## monoclinic Ba₂BiTaO₆, (010)-plane biaxial strain: +3%
HLE16 results
remark: doubtful
electron effective mass: 0.63 m₀

## ZrTi3O8 (Pm), +2.4% uniaxial strain along [010], other dimensions held
WC results
remark: doubtful
electron effective mass: 3.68 m₀

## monoclinic Y₂GaAlN₄ (No. 12)
PBEsol results
remark: doubtful
electron effective mass: 0.36 m₀

## PbZnSSe (R3m)
PBEsol results
electron effective mass: 0.60 m₀